{"formula": "Nb₆Cu₇ intermetallic", "sg": "R3̄m", "xc": "DFT-LDA", "average DOS within approximately ±0.4 eV of the Fermi level [states/eV per atom]": 0.994}
{"formula": "AuSeO3", "sg": "P21/m", "xc": "GGA-PBEsol", "average DOS within approximately ±0.4 eV of the Fermi level [states/eV per atom]": 0.366}
{"formula": "Sr₂YFe₃O₉ (strontium yttrium iron oxide)", "sg": "P3̄m1", "xc": "r2SCAN meta-GGA", "average DOS within approximately ±0.4 eV of the Fermi level [states/eV per atom]": 0.231, "spin polarization near EF [%]": -16.46, "maximum site-projected spin moment [μB]": 3.474}
{"formula": "Y3Pd4As4", "sg": "Immm", "case": "on the lattice of Y3Co4As4", "xc": "r2SCAN meta-GGA", "average DOS within approximately ±0.4 eV of the Fermi level [states/eV per atom]": 0.347}
{"formula": "Co₃RuNi₄Si₄ (cobalt ruthenium nickel silicide)", "sg": "P1̄", "xc": "r2SCAN meta-GGA", "average DOS within approximately ±0.4 eV of the Fermi level [states/eV per atom]": 0.762}
{"formula": "Ta₂Sb₂SO", "sg": "P1̄", "xc": "r2SCAN meta-GGA", "average DOS within approximately ±0.4 eV of the Fermi level [states/eV per atom]": 0.426}
{"formula": "IrCo₂AgAl₄ intermetallic", "sg": "C2", "xc": "BEEF-vdW", "average DOS within approximately ±0.4 eV of the Fermi level [states/eV per atom]": 0.480}
{"formula": "BaCrF6", "sg": "Fm-3m", "case": "spins up-up-down", "xc": "r2SCAN meta-GGA", "remark": "doubtful: the cells may be in different spin or electronic states, so their differences needn't come from the stated change", "average DOS within approximately ±0.4 eV of the Fermi level [states/eV per atom]": 0.472, "spin polarization near EF [%]": 26.07, "maximum site-projected spin moment [μB]": 1.685, "relative energy (ferromagnetic start = 0) [meV per Cr atom]": -22.42}
{"formula": "Nb₂Mo₃Se₁₀ (niobium molybdenum selenide)", "sg": "Cm", "case": "external pressure of 1 GPa", "xc": "r²SCAN+D3(BJ)", "remark": "doubtful: the average over energy may be far from the value at the Fermi level itself, and can even change the other way", "average DOS within approximately ±0.4 eV of the Fermi level [states/eV per atom]": 0.275}
{"formula": "InGaNAs", "sg": "Pmm2", "xc": "vdW-DF-cx", "average DOS within approximately ±0.4 eV of the Fermi level [states/eV per atom]": 0.143}
{"formula": "TiTa3Nb2Ru6", "sg": "P4mm", "xc": "optB88-vdW", "average DOS within approximately ±0.4 eV of the Fermi level [states/eV per atom]": 0.868}
{"formula": "Nb11Ru", "sg": "Immm", "xc": "BEEF-vdW", "average DOS within approximately ±0.4 eV of the Fermi level [states/eV per atom]": 1.136}
{"formula": "Sn4BiAs2", "sg": "P1", "xc": "v2-sregTM", "average DOS within approximately ±0.4 eV of the Fermi level [states/eV per atom]": 0.273}
{"formula": "CoTeO", "sg": "P4/nmm", "xc": "HSE06 hybrid DFT", "average DOS within approximately ±0.4 eV of the Fermi level [states/eV per atom]": 0.204}
{"formula": "LaOsAl₄ intermetallic", "sg": "Pmma", "case": "+1.2% equibiaxial strain in (010)", "xc": "r2SCAN meta-GGA", "average DOS within approximately ±0.4 eV of the Fermi level [states/eV per atom]": 0.384, "avg. in-plane stress (+ = tension) [GPa]": 1.741}
{"formula": "Ta2IrAl3", "sg": "P63/mmc", "case": "at 16 GPa", "xc": "AM05", "average DOS within approximately ±0.4 eV of the Fermi level [states/eV per atom]": 0.490}
{"formula": "Mn₁₃Fe₃ intermetallic", "sg": "Amm2", "case": "+2.4% equibiaxial strain in (100)", "xc": "HSE06 hybrid DFT", "remark": "doubtful: the run may have ended in a false, metastable or unconverged electronic or spin state", "average DOS within approximately ±0.4 eV of the Fermi level [states/eV per atom]": 0.351, "spin polarization near EF [%]": -36.66, "maximum site-projected spin moment [μB]": 3.575}
{"formula": "Au₆In₅ intermetallic", "sg": "C2/m", "case": "under uniaxial strain of -4.5% in the [100] direction, other dimensions fixed", "xc": "GGA-PBEsol", "average DOS within approximately ±0.4 eV of the Fermi level [states/eV per atom]": 0.318, "E(ε) − E(0) [meV per atom]": 23.69, "σ_uniaxial (tensile > 0) [GPa]": -8.978}
{"formula": "Co₂Ag₂CuIr intermetallic", "sg": "C2/m", "xc": "GGA-PBEsol", "average DOS within approximately ±0.4 eV of the Fermi level [states/eV per atom]": 0.957, "spin polarization near EF [%]": -53.63, "maximum site-projected spin moment [μB]": 1.851}
{"formula": "In3N2Sb", "sg": "P31m", "xc": "vdW-DF-C09", "average DOS within approximately ±0.4 eV of the Fermi level [states/eV per atom]": 0.217}
{"formula": "RbFeCl₃ (rubidium iron chloride)", "sg": "Pm3̄m", "case": "uniaxial strain ε = -0.75% along [001]", "xc": "SCAN+rVV10", "remark": "doubtful: the average over energy may be far from the value at the Fermi level itself, and can even change the other way", "average DOS within approximately ±0.4 eV of the Fermi level [states/eV per atom]": 0.561}
{"formula": "Pb₅Ge₄Si₇", "sg": "Pm", "case": "applied [010]–[001] shear of +3.6%", "xc": "HSE06 hybrid DFT", "average DOS within approximately ±0.4 eV of the Fermi level [states/eV per atom]": 0.169}
{"formula": "HfNb₃O₈ (hafnium niobium oxide)", "sg": "R3̄m", "case": "-2% equibiaxial strain in (0001)", "xc": "DFT-LDA", "average DOS within approximately ±0.4 eV of the Fermi level [states/eV per atom]": 0.895}
{"formula": "Sc₂Pt₉Ga intermetallic", "sg": "P4/mmm", "xc": "DFT-LDA", "average DOS within approximately ±0.4 eV of the Fermi level [states/eV per atom]": 0.567}
{"formula": "Sr₄Pd₈Bi₃Sb (strontium palladium bismuth antimonide)", "sg": "Fmm2", "case": "-1.5% equibiaxial strain in (010)", "xc": "GGA-PBEsol", "average DOS within approximately ±0.4 eV of the Fermi level [states/eV per atom]": 0.480, "E(ε) − E(0) [meV per atom]": 3.214, "avg. in-plane stress (+ = tension) [GPa]": -1.440}
{"formula": "Ti₃GeN₂", "sg": "P6₃/mmc", "xc": "HSE06 hybrid DFT", "average DOS within approximately ±0.4 eV of the Fermi level [states/eV per atom]": 0.315}
{"formula": "Ti₅CrMn₆ intermetallic", "sg": "Immm", "case": "uniaxial strain ε = -1.5% along [010]", "xc": "r2SCAN meta-GGA", "average DOS within approximately ±0.4 eV of the Fermi level [states/eV per atom]": 0.931, "E(ε) − E(0) [meV per atom]": 3.253, "σ_uniaxial (tensile > 0) [GPa]": -5.141}
{"formula": "NbMo2Si3C6", "sg": "P3m1", "xc": "DFT-LDA", "average DOS within approximately ±0.4 eV of the Fermi level [states/eV per atom]": 0.432}
{"formula": "Rh₆FeIr intermetallic", "sg": "P3̄m1", "xc": "BEEF-vdW", "average DOS within approximately ±0.4 eV of the Fermi level [states/eV per atom]": 1.310, "spin polarization near EF [%]": 9.79, "maximum site-projected spin moment [μB]": 3.123}
{"formula": "VPt₂S₂Se₄", "sg": "P3m1", "case": "FM ordering", "xc": "r²SCAN-L", "average DOS within approximately ±0.4 eV of the Fermi level [states/eV per atom]": 0.350, "spin polarization near EF [%]": 68.77, "maximum site-projected spin moment [μB]": 1.435}
{"formula": "Mg₂Y₂Rh₄SnSi₃", "sg": "P1", "xc": "HISS", "average DOS within approximately ±0.4 eV of the Fermi level [states/eV per atom]": 0.329}
{"formula": "PtSSe", "sg": "P3m1", "case": "+1.5% equibiaxial strain in (0001)", "xc": "rev-vdW-DF2", "average DOS within approximately ±0.4 eV of the Fermi level [states/eV per atom]": 0.249, "E(ε) − E(0) [meV per atom]": 4.821, "avg. in-plane stress (+ = tension) [GPa]": 2.676}